According to LAK, a sheet of W2Se3Te in C2/m (1 layer) has an effective mass of electrons of 0.40 m₀.

At the GGA-PBEsol level, the neutral V_Ni defect in Fe3Co2Ni in P4/mmm (cell size N_atoms = 24) shows a mean radial displacement of the defect's first coordination shell (positive outward) of -0.046 Å and a greatest distance moved by any host atom of 0.094 Å.